According to HSE06@PBE, rhombohedral Ga7 Te10 (R32) (ε_[1-100] = +1.2%, uniaxial) has a theoretical Eg^dir of 1.611 eV.